Calculated properties

We ran PBEsol on a thin (10-10)-oriented layer of FeMn3Hf2 (~12 Å thick, indexed on the ordered crystal's axes, outermost Mn replaced by Ti) and found that its D(E) averaged from about 0.2 eV below to about 0.2 eV above E_F is 1.224 states/eV per atom, its spin polarization near the Fermi level is 12.34 % and its largest atomic spin magnetic moment is 1.488 μ_B. When the (110) surface of Al2NiNb (#123) (4.0 Å slab) is calculated with BLYP (remark: doubtful), the D(E) averaged from about 0.2 eV below to about 0.2 eV above E_F is 0.547 states/eV per atom. We ran HSE06 on the (100) surface of Pd3Fe (#139) (5.8 Å slab) and found that its D(E) averaged from about 0.2 eV below to about 0.2 eV above E_F is 0.345 states/eV per atom, its spin polarization near the Fermi level is -29.66 % and its largest atomic spin magnetic moment is 3.821 μ_B. When the (100) surface of SrAu2P (I-4m2) (6.5 Å film) is calculated with PBEsol, the D(E) averaged from about 0.2 eV below to about 0.2 eV above E_F is 0.498 states/eV per atom. When the (100) surface of Al4Ni2PtIr (#107) (4.1 Å slab) is calculated with PBEsol, the D(E) averaged from about 0.2 eV below to about 0.2 eV above E_F is 0.633 states/eV per atom. When the (110) surface of AuNb8 (#139) (13.7 Å slab) is calculated with r2SCAN+SOC, the D(E) averaged from about 0.2 eV below to about 0.2 eV above E_F is 1.087 states/eV per atom. We ran MGGAC on the (100) surface of RhRuSrSi2 (#119) (4.2 Å slab) and found that its D(E) averaged from about 0.2 eV below to about 0.2 eV above E_F is 0.641 states/eV per atom. We ran HSE06 on the (10-10) surface of rhombohedral Ni3Se2 (10.3 Å slab) and found that its D(E) averaged from about 0.2 eV below to about 0.2 eV above E_F is 0.287 states/eV per atom. We ran r2SCAN+SOC on InPdPtLa (#187) and found that its D(E) averaged from about 0.2 eV below to about 0.2 eV above E_F is 0.469 states/eV per atom. When a thin (001)-oriented layer of CuAu2 (ca. 11 Å thick) is calculated with LDA (remark: doubtful), the D(E) averaged from about 0.2 eV below to about 0.2 eV above E_F is 0.264 states/eV per atom. When the (100) surface of RhCaP (#109) (8.2 Å slab) is calculated with HSE06, the D(E) averaged from about 0.2 eV below to about 0.2 eV above E_F is 0.366 states/eV per atom. We ran HSE06 on the (11-20) surface of HfPd2P2 (P-3m1) (7.8 Å film) and found that its D(E) averaged from about 0.2 eV below to about 0.2 eV above E_F is 0.359 states/eV per atom.